Q: What does r²SCAN give for FeNbGe (space group P4/nmm, no. 129)?
A: The occupation n_4d per Nb atom is 4.4, the DOS-weighted average of E − E_F over occupied Nb 4d states is -2.52 eV, the occupation n_3d per Fe atom is 6.7, the DOS-weighted average of E − E_F over occupied Fe 3d states is -2.95 eV, the occupation n_4s per Ge atom is 1.3 and the DOS-weighted average of E − E_F over occupied Ge 4s states is -9.92 eV.

Q: What does r²SCAN+rVV10 give for C16H13Cl2FN2OS (space group P-1, no. 2)?
A: The occupation n_2p per C atom is 2.7, the occupied C 2p band centre relative to the VBM is -5.28 eV, the occupation n_1s per H atom is 0.7, the occupied H 1s band centre relative to the VBM is -5.56 eV, the occupation n_2p per O atom is 4.6 and the occupied O 2p band centre relative to the VBM is -3.19 eV.

Task: estimate the r²SCAN+rVV10 result for C14H12CdN4O5S2 (space group C2/c).
Answer: occupation n_4d per Cd atom 10, occupied Cd 4d band centre relative to the VBM -6.80 eV, occupation n_2p per C atom 2.5, occupied C 2p band centre relative to the VBM -5.31 eV, occupation n_2p per O atom 4.6 and occupied O 2p band centre relative to the VBM -4.76 eV

Task: estimate the r²SCAN result for Ga6Mg (space group P4/nbm, no. 125).
Answer: occupation n_4s per Ga atom 1.1, DOS-weighted average of E − E_F over occupied Ga 4s states -6.16 eV, occupation n_4p per Ga atom 2.1 and DOS-weighted average of E − E_F over occupied Ga 4p states -3.84 eV

Task: estimate the r²SCAN result for Rh2La6O (space group P2_1/c, no. 14).
Answer: occupation n_5d per La atom 2.0, DOS-weighted average of E − E_F over occupied La 5d states -1.59 eV, occupation n_4f per La atom 0.2, DOS-weighted average of E − E_F over occupied La 4f states -1.79 eV, occupation n_4d per Rh atom 8.3 and DOS-weighted average of E − E_F over occupied Rh 4d states -2.65 eV

Q: What does r²SCAN+U+rVV10 give for cobalt(II) hexafluoroantimonate (space group P-1, no. 2)?
A: The occupation n_2p per F atom is 5.6 and the occupied F 2p band centre relative to the VBM is -3.27 eV.

Q: What does r²SCAN+rVV10 give for La4SbAsS2 (space group P2/m, no. 10)?
A: The occupation n_5d per La atom is 2.0, the occupation n_4f per La atom is 0.2, the DOS-weighted average of E − E_F over occupied La 4f states is -2.20 eV, the occupation n_5s per Sb atom is 1.4, the DOS-weighted average of E − E_F over occupied Sb 5s states is -9.16 eV and the occupation n_5p per Sb atom is 3.6.

Q: What does r²SCAN+rVV10 give for C4H8AgNO4S2 (space group P2_1/c, no. 14)?
A: The occupation n_2p per N atom is 1.8, the occupied N 2p band centre relative to the VBM is -9.02 eV, the occupation n_1s per H atom is 0.6, the occupied H 1s band centre relative to the VBM is -6.44 eV, the occupation n_3p per S atom is 4.0 and the occupied S 3p band centre relative to the VBM is -3.96 eV.